Calculated properties

Calculations on thermal ALD of Ru on Ru(0001) from Ru(Me-amd)2(CO)2, then O3 (doses: 10 Pa for 2 s then 100 Pa for 10 s, with 5 s purges, Me-amd: N,N'-dimethylacetamidinate) with a mean-field microkinetic model on r2SCAN+rVV10//rev-vdW-DF2 (worse than guessing on published processes) (remark: this model missed its lab check; the precursor already loosens a ligand as it lands; the model has no sink for the precursor's carbon, so any that stays limits growth; self-limited growth, with solid C favoured) yield a net Ru growth per cycle (200 °C) of 0.89 atoms/nm².